First-principles data

* MgTiCuIn, thin (110)-oriented layer, about 11 Å thick, with Al for the outermost In: r2SCAN net moment 0.27 μB/atom
* ZnTiSiO5 in Cc, Bi substituting for Si, 1 in 4: r2SCAN+D3(BJ) (remark: doubtful: it includes the strain energy of another functional's geometry) substitution energy 7.77 eV
* LiN3 in R-3m, C substituting for N (1-fold site), 1 in 24: LDA net spin moment of the cell 1 μB, largest spin moment on one atom 0.429 μB
* Ag$_{2}$ZnSiS$_{4}$ in Pc, Zn-site Hg ($\mathrm{Hg_{Zn}}$), 1 in 4: LDA (remark: doubtful: it includes the strain energy of another functional's geometry) substitution energy 1.31 eV
* wolframite-type scandium tantalate, Ta-site Nb ($\mathrm{Nb_{Ta}}$), 1 in 4: BEEF-vdW (remark: doubtful: it includes the strain energy of another functional's geometry) substitution energy 0.57 eV
* CuRh$_{5}$Al$_{9}$ in R3: SOGGA11 calculated band gap 0.00 eV
* CaV2O5 in P21/m, Ir substituting for Ca, 1 in 4: PBE0-1/3 calculated widest gap near the Fermi level 2.142 eV, calculated gap between filled and empty levels 2.142 eV, net spin moment of the cell 1 μB, largest spin moment on one atom 1.033 μB
* Ag$_{6}$Al, thin (101)-oriented layer, about 9 Å thick ({771} on the underlying cubic axes): HSE06 calculated band gap 0.00 eV
* RaCrS$_{2}$, thin (001)-oriented layer, about 9 Å thick (on the ordered crystal's own axes): HSEsol largest spin moment on one atom 3.397 μB
* GeSiCSn in I2$_{1}$2$_{1}$2$_{1}$, C-site N ($\mathrm{N_{C}}$), 1 in 8: SevenNet-0 (machine-learned potential) substitution energy -1.57 eV
* CoNi$_{2}$Sn$_{4}$ in R-3m, Ni-site Al ($\mathrm{Al_{Ni}}$), 12.5% Al: HSE06 density of states within about 0.4 eV of the Fermi level 0.346 states/eV per atom
* CsMnO$_{6}$At in P312, neutral native O interstitial ($\mathrm{O_{i}}$), 27-atom cell, from the pure elements: BEEF-vdW (remark: doubtful: it includes the strain energy of another functional's geometry) defect formation energy 2.82 eV
* Ga$_{8}$As$_{5}$N$_{3}$ in I4/mmm: PBEsol density of states within about 0.4 eV of the Fermi level 0.400 states/eV per atom
* CsGaBiH in P3m1: MGGAC mean electron mass 0.06 m_e
* ScInS$_{3}$ in P2$_{1}$/m: rVV10 energy of formation -1.31 eV/atom
* Sc$_{5}$Sb$_{3}$S in P-31m, S-site P ($\mathrm{P_{S}}$), 1 in 6: HSE06 density of states within about 0.4 eV of the Fermi level 0.537 states/eV per atom
* Sr$_{2}$CdO$_{3}$ in Immm, (0 0 1) surface, 10.4 Å film: HSE06 electron affinity 1.18 eV
* Ca$_{2}$Rh in I4/mcm, (1 0 1) surface, 11.5 Å film: HSE06 density of states within about 0.2 eV of the Fermi level 0.481 states/eV per atom
* Rb2RhF6 in P-3m1, (11-20) surface, 5.9 Å film: WC electron affinity 5.37 eV
* Rb$_{3}$MgH$_{5}$ in I4/mcm, Mg-site Sb ($\mathrm{Sb_{Mg}}$), 1 in 4: WC net spin moment of the cell 1 μB, largest spin moment on one atom 0.415 μB
* Rh$_{2}$Si in Pnma, Si-site Sn ($\mathrm{Sn_{Si}}$), 1 in 8: LDA (remark: doubtful: it includes the strain energy of another functional's geometry) substitution energy 1.95 eV
* ordered Ga$_{0.375}$Al$_{0.625}$As in Pm, neutral As vacancy defect ($\mathrm{Vac_{As}}$) (site 8 of 8), 32-atom cell: r2SCAN (remark: doubtful: the k-points may have missed a band edge, or a crossing of bands) calculated widest gap near the Fermi level 0.654 eV
* MgHfN$_{2}$ in R-3m: MACE-MPA-0+D3(BJ) (machine-learned potential) volume 10.9 Å³/atom
* KPrS2 in R-3m, (11-20) surface, 4.1 Å film: HSEsol (remark: doubtful: differences from other cells or methods may come from unequal k-meshes, smearings or other settings) largest spin moment on one atom 1.953 μB